tetragonal Zr$_2$AgAl$_2$ (P4/mbm), (100) surface plane, 9.9 Å thick film by vdW-DF3-opt2 -> E$_{vac}$ − E$_F$ 3.97 eV
orthorhombic BaAg$_2$InSn (Imm2), (010) surface plane, 9.6 Å thick film by r2SCAN -> E$_{vac}$ − E$_F$ 3.21 eV
hexagonal Sc$_4$GaC$_2$Sb (P$\bar{6}$m2), (11$\bar{2}$0) surface plane, 5.0 Å thick film by r²SCAN+SOC -> E$_{vac}$ − E$_F$ 3.49 eV
NiHfAs$_2$, thin film exposing the (100) face, with a thickness of about 10 Å, orientation given in the ordered crystal's own axes by HSEsol -> E$_{vac}$ − E$_F$ 4.53 eV